freestanding (001)-oriented Hf0.5Zr0.5O2 thin film 6 cation layers thick, cut from the ferroelectric orthorhombic Pca2_1 phase, P ∥ c, Hf/Zr layer-ordered, 1×2 supercell, passivated by 2 OH⁻ on the +P face and 2 H⁺ on the −P face, 2 Sm_Hf + 1 V_O per 53 Å², dopants in the top cation layer of the −P face / LDA on r2SCAN+rVV10 geometries (remark: the same calculation in r2SCAN+rVV10 missed its lab check; includes a lasting rearrangement of the host; the doped film is only metastable with the dopants in the middle; includes a rearrangement of a face with the dopants in the middle) / segregation energy from the film center, negative if favorable: -0.459 eV per Sm